First-principles data

monoclinic AgNi2O4 [P2/m]
functional: DFT-r2SCAN
remark: the magnetic order is undecided
magnetization M: 0.14 μ_B/atom

triclinic Pb12HgZr11O36 [P1], (1-21) slab
functional: DFT-r2SCAN
remark: may be polar
surface energy per unit area: 0.78 J/m^2

orthorhombic Nb8O9N7 [Pmm2]
functional: DFT-r2SCAN
magnetization M: 0.00 μ_B/atom

orthorhombic Zr4SnB2N2 [Pmmn]
functional: DFT-r2SCAN
magnetization M: 0.00 μ_B/atom